CsLiTi2Ir11Sb2 (P4/mmm) by r2SCAN meta-GGA → shear modulus 67 GPa, E-modulus 166 GPa
ScPSe (Pnma) by r2SCAN meta-GGA → shear modulus 52 GPa, E-modulus 129 GPa
Hf9Si8N16 (P-62m) by r2SCAN meta-GGA → shear modulus 93 GPa, E-modulus 236 GPa
Ti-Al compound Ti7Al13 (P4/mmm) by r2SCAN meta-GGA → shear modulus 81 GPa, E-modulus 197 GPa
Ti5N6 (titanium nitride) (Cmme) by r2SCAN meta-GGA → shear modulus 162 GPa, E-modulus 397 GPa
VTi2BC2 (Cmcm) by r2SCAN meta-GGA → shear modulus 194 GPa, E-modulus 466 GPa
Zr3Pd4P3 (Pnma) by r2SCAN meta-GGA → shear modulus 75 GPa, E-modulus 198 GPa
Na2CaTaAs3 (sodium calcium tantalum arsenide) (Pnma) by r2SCAN meta-GGA → shear modulus 19 GPa, E-modulus 48 GPa